NbMn (Pm3̄m, no. 221) / r2SCAN meta-GGA / average Bader volume of Nb: 14.2 Å³ / average Bader volume of Mn: 14.2 Å³
Y₅Ga₂Ge (I4/mcm, no. 140) / r2SCAN meta-GGA / bandwidth of hyperbolic dispersion: 0.00 eV / mean imaginary part of the interband dielectric function from 800 to 2500 nm: 32
K₂UAs₂Se₆ (P1̄, no. 2) / r2SCAN+rVV10 shifted to the HSE06 gap / n(589 nm) nearly ⊥ ab: 2.32 / n(589 nm) at 57° from the a axis: 2.75 / principal refractive index at 589 nm (28° from b): 2.77
TlNpTaO₆ (Imma, no. 74) / r2SCAN+U / magnitude of ms(Np) with SOC: 0.97 μ_B
Ce₅Ru₁₉P₁₂ (P6̄2m, no. 189) / r2SCAN meta-GGA / mean atoms-in-molecules (AIM) charge on Ce: 1.54 e / mean atoms-in-molecules (AIM) charge on Ru: -0.15 e / mean atoms-in-molecules (AIM) charge on P: -0.41 e
PbBAsO₅ (P3₁, no. 144) / r2SCAN shifted to the HSE06 gap + spin-orbit coupling / long-wavelength limit of the optical refractive index n∞: 1.92 / ε∞: 3.69 / n(589 nm): 1.96 / long-wavelength refractive-index anisotropy: 0.038 / birefringence at a wavelength of 589 nm: 0.040 / Abbe number: 33
Fe3Ga2 (R-3m) / r2SCAN meta-GGA / density of electronic states at εF: 0.48 per eV per atom
La₃Al₅S₁₂ (Ia3̄d, no. 230) / r2SCAN meta-GGA / formation energy per atom: -1.8 eV/atom